Simulation summary

Crystal; Case; Functional; Remark; Ea,app (from the gas-phase reactant) [eV]
Ru(CH2CHCHCH2)(CO)3* → Ru(CH2CHCHCH2)(CO)2* + CO* on NH-precovered Ru(0001) (7.5 NH/nm²); surface cell area 1.59 nm²; optB88-vdW//rev-vdW-DF2; "the same calculation in rev-vdW-DF2 missed its lab check on clean surfaces' barriers; the layer has a lower arrangement that the search missed"; -2.56
dissociation of adsorbed NH3 to adsorbed NH2 and H on Ir(211) with 1.6 preadsorbed acetylacetonate ligands per nm²; 1.82 nm² cell, acac: acetylacetonate; rev-vdW-DF2; "this method missed its lab check on clean surfaces' barriers; the layer has a lower arrangement that the search missed; counts from the reactant's rearranged layer; the search may have missed a lower arrangement of the layer; any barrier to entering the layer is left out"; -0.31